First-principles data

r2SCAN+rVV10 run on Cs4Ti2Si2S11 (P1), no spin finished: computed direct band gap = 0.88 eV